Computed values

Within r²SCAN's bands with HSE06's correction to the gap (with spin-orbit coupling), MoSeS (P-6m2) (temperature: 300, doping: 20) is found to have a calculated band gap with spin-orbit coupling, negative for an overlap of 0.99 eV.